Computed values

Q: What does r²SCAN+U give for CaLa2VO6 (P21/c)?
A: The bulk over shear modulus is 2.21, the longitudinal sound speed is 6.35 km/s, the transverse sound speed is 3.37 km/s, the mean sound speed is 3.77 km/s, the Debye temperature is 472 K and the minimum lattice thermal conductivity is 1.3 W/(m K).

Task: estimate the r2SCAN result for Y5SnSi2 (I4/mcm) (remark: metallic, and in good metals electrons carry most of the heat).
Answer: bulk over shear modulus 1.57, longitudinal sound speed 4.93 km/s, transverse sound speed 2.90 km/s, mean sound speed 3.21 km/s, Debye temperature 323 K and minimum lattice thermal conductivity 0.68 W/(m K)

Q: What does r2SCAN give for gadolinium molybdate (C2/c)?
A: The bulk over shear modulus is 2.58, the longitudinal sound speed is 4.52 km/s, the transverse sound speed is 2.28 km/s, the mean sound speed is 2.56 km/s, the Debye temperature is 318 K and the minimum lattice thermal conductivity is 0.88 W/(m K).

Q: What does r2SCAN give for Pt2InSn (P-6m2) (remark: metallic, and in good metals electrons carry most of the heat)?
A: The bulk over shear modulus is 3.37, the longitudinal sound speed is 3.90 km/s, the transverse sound speed is 1.80 km/s, the mean sound speed is 2.02 km/s, the Debye temperature is 221 K and the minimum lattice thermal conductivity is 0.56 W/(m K).

Q: What does r2SCAN give for La5Pt2Ag (I4/mcm) (remark: metallic, and in good metals electrons carry most of the heat)?
A: The bulk over shear modulus is 6.03, the longitudinal sound speed is 2.56 km/s, the transverse sound speed is 0.94 km/s, the mean sound speed is 1.07 km/s, the Debye temperature is 103 K and the minimum lattice thermal conductivity is 0.26 W/(m K).

Q: What does r2SCAN give for Ti2VRh5 (Pbam) (remark: metallic, and in good metals electrons carry most of the heat)?
A: The bulk over shear modulus is 3.02, the longitudinal sound speed is 5.91 km/s, the transverse sound speed is 2.83 km/s, the mean sound speed is 3.18 km/s, the Debye temperature is 392 K and the minimum lattice thermal conductivity is 1.1 W/(m K).

Q: What does r2SCAN give for Ti3Ru2Rh (P4/mmm) (remark: metallic, and in good metals electrons carry most of the heat)?
A: The bulk over shear modulus is 2.38, the longitudinal sound speed is 6.37 km/s, the transverse sound speed is 3.31 km/s, the mean sound speed is 3.70 km/s, the Debye temperature is 452 K and the minimum lattice thermal conductivity is 1.2 W/(m K).

Task: estimate the r2SCAN result for barium chromate(VI) (Cmcm).
Answer: bulk over shear modulus 3.07, longitudinal sound speed 4.02 km/s, transverse sound speed 1.91 km/s, mean sound speed 2.15 km/s, Debye temperature 245 K and minimum lattice thermal conductivity 0.64 W/(m K)